Calculated properties

crystal  symmetry  method  calculated band gap E_g [eV]
MgGa₂SiO₆  R3, No. 146  r²SCAN0  6.83